Simulation summary

[DFT-PBE] Ge3Si (P3m1) (remark: without LO-TO splitting): maximum zone-center phonon frequency (no LO-TO splitting) = 381 cm⁻¹
[DFT-PBE] GeSi5C6 (P3m1), on the lattice of SnSi5C6: calculated electronic band gap = 1.78 eV